First-principles data

We ran DFT (r2SCAN) on ScCdIn2 (P4/mmm) (cell parameters taken from ScZnIn2) and found that its mean distance to the closest neighbouring atom is 3.054 Å and its mean distance between the cadmium site and the 12 closest atoms is 3.063 Å.

We ran MS-PBEl on FeNi6Zn (P4/mmm) (remark: doubtful: it includes the strain energy of another functional's geometry) and found that its formation energy from the elements is -0.13 eV per atom.

We ran hybrid DFT (HSE06) on BaTa2S6 (C2/m) (+2% biaxial (100) strain at constant perpendicular cell length) and found that its me* is 0.75 m_0.

We ran DFT (r2SCAN) on Hf2ZrSn2S10 (P-3m1) and found that its calculated bandgap energy is 1.32 eV.

When α-IrSn4 is calculated with rev-vdW-DF2, the N(E) within ~0.4 eV of EF is 0.281 states/eV per atom.

When CdTiO3 (Pnma) is calculated with DFT-PBEsol, the threshold energy for strong absorption (10 per micrometer) is 2.570 eV, the reflectance at 589 nm is 26.73 %, the optical constant n at 589 nm is 3.141, the imaginary refractive index (589 nm) is 0.000, the optical constant n at 193 nm is 1.999 and the imaginary refractive index (193 nm) is 1.201.

We ran DFT-PBEsol on Pd2GaPb3 (Fmm2) and found that its V/N is 21.3 A^3/atom.

When Cd4SnS2Se3 (R-3m) is calculated with DFT-PBEsol, the V/N is 22.0 A^3/atom.

When Ni2In-type SrF2 is calculated with hybrid DFT (HSE06), the threshold energy for strong absorption (10 per micrometer) is 9.749 eV, the reflectance at 589 nm is 3.952 %, the optical constant n at 589 nm is 1.496, the imaginary refractive index (589 nm) is 0.000, the optical constant n at 193 nm is 1.578 and the imaginary refractive index (193 nm) is 0.000. Experiment gives SrF2 (Fm-3m) a refractive index of 1.413 (single crystal, at 5000 nm).

We ran SevenNet-0 (machine-learned potential) on NiAu7 (I4/mmm) (remark: doubtful) and found that its V/N is 17.3 A^3/atom.

We ran r2SCAN+rVV10 on SiMnSe4 (C2/m) (+1% biaxial (100) strain at constant perpendicular cell length) and found that its N(E) within ~0.2 eV of EF is 0.124 states/eV per atom, its spin polarization near the Fermi level is 25.78 %, its maximum spin magnetic moment on a single atom is 3.293 μ_B, its E(ε) − E(0) is 2.057 meV/atom and its average in-plane stress (tensile positive) is 1.517 GPa.

When TaW2N3 (R32) (cell parameters taken from TaV2N3) is calculated with SCAN, the N(E) within ~0.2 eV of EF is 0.371 states/eV per atom.

We ran SCAN on Zn2LaBiO6 (R-3) and found that its calculated Eg^dir is 2.265 eV.

We ran DFT-PBEsol on SnGe2Si13 (P-42m) and found that its lowest optical-branch frequency at the BZ center (negative for an imaginary mode) is 79.09 1/cm.

When beta-Ga2Se3 (Cc) is calculated with sX-LDA, the calculated Eg^dir is 1.766 eV. As measured, it has a band gap of 1.98 eV (β, 300 K, electrical).

When CoNiCu9Al (P3m1) is calculated with MS0, the N(E) within ~0.4 eV of EF is 0.381 states/eV per atom, the spin polarization near the Fermi level is -4.55 % and the maximum spin magnetic moment on a single atom is 1.854 μ_B.

We ran hybrid DFT (HSE06) on TmInTe2 (R-3m) and found that its calculated bandgap energy is 0.00 eV.

We ran DFT-PBEsol on La2AsN (Imma) and found that its V/N is 23.3 A^3/atom.

We ran DFT (r2SCAN) on CrTi2NbN4 (Cm) (spins up-up-down) and found that its V/N is 9.7 A^3/atom.

When BeCd5S2Te4 (P3m1) is calculated with TASK, the me* is 0.20 m_0.

When Ga4SiC4 (P63mc) (+1.5% biaxial (0001) strain at constant perpendicular cell length) is calculated with DFT (LDA), the calculated bandgap energy is 0.72 eV.

When Ga6PAs5 (C2) (+3% [100] uniaxial strain) is calculated with hybrid DFT (HSE06), the calculated Eg^dir is 1.272 eV, the directional harmonic mean hole mass ⟨1/mh*⟩⁻¹ is 0.142 m_0, the E(ε) − E(0) is 6.797 meV/atom and the longitudinal stress in uniaxial tension (+) or compression (−) is 3.237 GPa.

When Cd5SSe3Te (I4mm) is calculated with MACE-MPA-0 (machine-learned potential), the V/N is 24.4 A^3/atom.

We ran optB88-vdW on NbSe2 (P63/mmc) (remark: doubtful: it includes the strain energy of another functional's geometry) and found that its formation energy from the elements is -0.86 eV per atom.

We ran DFT (LDA) on Ru2Co3Si10 (R-3m) (remark: doubtful: it includes the strain energy of another functional's geometry) and found that its formation energy from the elements is -0.48 eV per atom.

We ran DFT-PBEsol on RuCo6Ag3 (P3m1) (ε = +3.6% along [1-100], all other strain components zero) and found that its N(E) within ~0.2 eV of EF is 0.829 states/eV per atom, its spin polarization near the Fermi level is -37.88 %, its maximum spin magnetic moment on a single atom is 1.790 μ_B, its E(ε) − E(0) is 15.39 meV/atom and its longitudinal stress in uniaxial tension (+) or compression (−) is 10.12 GPa.

We ran HISS on Mg2RuCu (P4/mmm) (+3% biaxial (110) strain at constant perpendicular cell length) and found that its N(E) within ~0.2 eV of EF is 0.323 states/eV per atom, its average vF is 5.752 10⁵ m/s, its E(ε) − E(0) is 18.90 meV/atom and its average in-plane stress (tensile positive) is 6.354 GPa.

We ran DFT-PBEsol on CrAl (Fd-3m) and found that its vt (polycrystal) is 3.455 km s⁻¹ and its θD from the mean sound velocity is 493.6 K.

When P2S7 (P-1) is calculated with PBE0, the calculated bandgap energy is 3.52 eV.

When HfVMoGa4 (I-4m2) is calculated with DFT (r2SCAN), the V/N is 15.5 A^3/atom.

When Sr2CaB2Se6 (C2/m) is calculated with N12, the directional harmonic mean hole mass ⟨1/mh*⟩⁻¹ is 0.572 m_0.

We ran DFT (LDA) on K2Sc2Bi2S (I4/mmm) (remark: doubtful: it includes the strain energy of another functional's geometry) and found that its formation energy from the elements is -1.11 eV per atom.